Calculated properties

Crystal, Symmetry, System, Functional, Volume [Å³/atom]
rhombohedral Hf3Nb3Sn2, No. 148, "(2,2) superlattice", DFT (PBEsol), 19.6